First-principles data

Task: estimate the HSE06 + SOC result for electrons in PbCaBa [Pnma].
Answer: maximum power factor per unit relaxation time (PF/τ) for Seebeck magnitudes ≥ 100 μV/K at 300 K 3.4 ×10¹⁰ W/(m K² s) and maximum power factor per unit relaxation time (PF/τ) for Seebeck magnitudes ≥ 100 μV/K at 600 K 9.5 ×10¹⁰ W/(m K² s)